DFT results

According to r2SCAN+rVV10, the reaction Mg* + PF3(g) → Mg(PF3)* at a top Mg atom (originally bonded to 5 Cl) on MgCl₂(101̄4) facet (in-plane supercell area: 1.56 nm2) (remark: not checked against measurements) has a ΔE of ligand uptake of -0.43 eV. At the ωB97X-D3(BJ) level, an intermediate of the gas-phase protolysis ScCp3 + N2H4 → Sc(NH2NH)Cp2 + CpH (singlet state, with the old H-N and the new Sc-N as its only reacting bonds) shows a scandium–carbon distance for the bond that the reaction cleaves of 4.56 angstrom, a Mayer bond order of the Sc–C bond broken in the reaction of 0.02, a hydrogen–nitrogen distance for the bond that the reaction cleaves of 1.03 angstrom, a Mayer bond order of the H–N bond broken in the reaction of 0.87, a Sc-N bond distance (bond that forms during the reaction) of 2.19 angstrom and a Mayer bond index of the Sc-N bond that the reaction creates of 1.02. According to ωB97M-V//r2SCAN+rVV10, CO adsorbed on GaAs(110) with one OH on each top Ga and one H on each top As (coverage 0.74 per nm², reacted: CHO2 (with OH from the surface, on Ga)) (remark: not checked against measurements; the surface is metastable, as it has a lower form; other products may be lower) has an energy change on reactive adsorption of the gas-phase molecule (negative if exothermic) of -0.79 eV. At the harmonic transition-state theory on RPBE//rev-vdW-DF2 level, the reaction AlH3(N(CH3)3)* → AlH3* + N(CH3)3* on Al-terminated Al3Ti(110) precovered with 17.9 Ti per nm² (periodic surface cell of 1.4 square nanometres) (remark: the program warned about an electronic state; an adsorbed state may be short-lived; it may split as it lands; the surface itself rearranges; may be too fast, as any rise to the separated fragments isn't counted; further bonds break past the saddle) shows a decadic logarithm of the forward rate coefficient in s⁻¹ at 200 °C of 9.3, a decadic logarithm of the forward rate coefficient in s⁻¹ at 300 °C of 10.2 and a decadic logarithm of the forward rate coefficient in s⁻¹ at 400 °C of 10.8. According to r2SCAN+rVV10, a shorted capacitor of wurtzite Ga0.67Sc0.33N (0001) between Ir-ended IrAl(001) electrodes (8 cation planes thick, ordered alloy with zigzag chains of the rarer cation, CsCl-type IrAl strained to fit the film, abrupt single-domain model, at the interface that the polarization points toward) (remark: not checked against measurements) has an interface distance d from the film's terminal cations to the electrode's first atomic layer of 2.09 angstrom, a first-layer buckling of the electrode of 0.16 angstrom, an areal charge density σ of the nearer electrode half from Bader analysis of -3.14 e/nm², an average Bader charge of the film's outermost N atoms of -1.61 e and a height of the film's outermost N atom relative to its last cation plane of -0.29 angstrom. At the r2SCAN with HSE06 band edges level, interstitial Cu in Si2CN4 [Aea2] (remark: a lower state may be missing) shows a zero-phonon line (ZPL) for hole capture at q = -1 of 3.36 eV, a Franck–Condon shift for hole capture at charge -1 of 1.01 eV and a full width at half maximum of the emission band at 300 K for hole capture at charge -1 of 0.79 eV. According to r2SCAN-D4/SMD//B3LYP-D4, the reaction of HF with Sc(OH)₂(H₂O)–OSc(OH)₂(H₂O) (model compound for Sc₂O₃) that cleaves the Sc–O linkage in aqueous solution (3 extra explicit H2O, [etchant] = 1 M, incoming ligand coordinates to the metal first) (remark: this method missed its lab check; the metal has fewer neighbors than in many solids, so may react far more easily than its film; the metal may hold too few waters; ωB97M-V's barriers on metals are below measured ones; forms with a further bridge, which can be much lower, were left out) has a ΔG‡(25 °C, largest rise from reactants or any earlier minimum) of 34.1 kJ mol⁻¹ and a log10 of the reaction rate per bond in 1/s from the Eyring equation at 25 °C with 1 M etchant of 6.8. At the hybrid DFT (HSE06) level, oxygen vacancy in amorphous mixed In–Sb oxide, metal ratio In:Sb = 5:1 (site-averaged value) (remark: a learned potential made the glass; not checked against measurements) shows a lowest vacancy hopping barrier for a single hop in the +2 charge state of 0.55 eV.